## bixbyite In<sub>2</sub>O<sub>3</sub>, aluminum substitutional on indium, charge +1, spin 1/2, on the In site with 6 O at a mean 2.19 Å, about C2 symmetry, nucleus: In with 6 O at 2.12 to 2.24 Å, 5.1 Å from the atom with the most spin, mean of 2 alike
HSE06 results
remark: the isotropic part lacks core polarization
smallest-magnitude principal component of the indium-115 hyperfine interaction: -7.62 MHz
intermediate-magnitude principal value of the ¹¹⁵In hyperfine tensor: -8.69 MHz
largest-magnitude principal component of the indium-115 hyperfine interaction: -8.79 MHz

## Ne + Te system (two neutral atoms in free space), lowest state found, impact parameter b = 0, vs. E<sub>cm</sub>
scalar-relativistic CCSD(T) results
remark: not checked against measurements
r<sub>min</sub>(E = 1000 eV): 0.503 angstrom
r<sub>min</sub>(E = 3000 eV): 0.3334 angstrom

## α-quartz SiO<sub>2</sub>, interstitial silver atom, total magnetic moment 1 μB for q = +2 and 0 μB for q = +1
HSE06 results
(+1/+2) charge transition level above the VBM: 0.19 eV
(+1/+2) charge transition level below the CBM: 7.64 eV

## clean Ge(001)-2×1 at an in-plane strain of +1.5%, reaction Ge2H6(g) → GeH3* + GeH3* (dissociative adsorption; the two halves go to the two atoms of one dimer) at whichever two nearby dimer atoms give the lowest path (bare Ge and bare Ge), slab model with a 2.64 nm² lateral cell
transition-state theory on r2SCAN+rVV10 results
remark: this method missed its lab check on barriers; a lower path may exist
log₁₀ of the rate of crossing the barrier from the gas, per free site, in s⁻¹, at p = 1 Torr and T = 300 °C: 0.7
log₁₀ of the rate of crossing the barrier from the gas, per free site, in s⁻¹, at p = 1 Torr and T = 400 °C: 0.9
log₁₀ of the rate of crossing the barrier from the gas, per free site, in s⁻¹, at p = 1 Torr and T = 500 °C: 1.0
log₁₀ of the first-order rate constant for reaction from the adsorbed state, in s⁻¹, at 300 °C: 6.7
log₁₀ of the first-order rate constant for reaction from the adsorbed state, in s⁻¹, at 400 °C: 7.6
log₁₀ of the first-order rate constant for reaction from the adsorbed state, in s⁻¹, at 500 °C: 8.3

## (100) surface of tetragonal (P42/nmc) Hf0.5Zr0.5O2, indexed on the primitive cell, with water at a chemical potential of -1.0 eV from a free molecule's energy at 0 K, lowest termination found
r2SCAN+rVV10 results
remark: this method missed its lab check
surface energy: 1.13 J/m²

## gas-phase reaction Al(C2H5)2F → AlH(C2H5)F + C2H4
r2SCAN-D4//PBE0-D3(BJ) results
remark: the same calculation in ωB97M-V missed its lab check
molar reaction enthalpy at 298 K: 130.4 kJ mol⁻¹

## gas-phase dissociation SiMe3(SH) → SiMe3 + SH
CCSD(T)//ωB97X-D3(BJ) results
remark: not checked against measurements
BDE(0 K): 4.04 eV

## AlNi<sub>3</sub> in Pm-3m, #221, bound O–vacancy pair, with the vacancy on the Ni site,, O coordinated by 4 Ni, vacancy formation energy included, O referenced to gas-phase O<sub>2</sub> and removed Ni to elemental Ni
RPBE on rescaled r2SCAN geometries results
remark: not checked against measurements; run without spin, though r2SCAN would give the crystal moments
E<sub>sol</sub> (no ZPE): 0.38 eV
solution energy with zero-point vibrational energy (ZPVE) evaluated at the r2SCAN level: 0.40 eV

## MoSi2 in I4/mmm, C11b structure, in tension along [110], other stresses relaxed
r²SCAN results
remark: past the first instability in r2SCAN
smallest molybdenum–silicon separation at maximum stress between atoms that were neighbours at zero strain: 2.56 angstrom
d<sub>max</sub>(Mo–Si) at peak stress over pairs that are neighbors at zero strain: 3.05 angstrom
smallest silicon–silicon separation at maximum stress between atoms that were neighbours at zero strain: 2.54 angstrom
length of the longest original Si–Si bond at the stress maximum: 3.07 angstrom

## polar orthorhombic (Pca21) HfO2 with Ca on 6.25% of the cation sites and Mo on 6.25% of the cation sites, stress-free, one quasi-random Hf28Ca2Mo2O64 cell, uniform polarization reversal with the polar and spacer layers swapping roles
r2SCAN+rVV10 results
remark: another path to the same state is lower
volume per cation site at the transition state: 35.33 Å³
calculated electronic band gap (at the transition state): 2.57 eV

## Br adsorbed on clean NiAl(110), coverage 8.7 nm⁻², removal of one surface atom as Ni(g), periodic surface cell, 0.92 nm² in area
rev-vdW-DF2//r2SCAN+rVV10 results
remark: not checked against measurements; an upper bound
removal energy at the easiest site found, with any ligands taken from the surface: 5.45 eV

## interstitial hydrogen in amorphous gallium zinc oxide (Ga:Zn = 1:5), site mean, E<sub>F</sub> set to the CBM, μ = ½E(H<sub>2</sub>)
DD-PBE0 results
remark: a learned potential made the glass; not checked against measurements
formation energy in charge state +1: -0.04 eV
E<sub>form</sub> at charge -1 (only hydride sites included at charge -1): 0.09 eV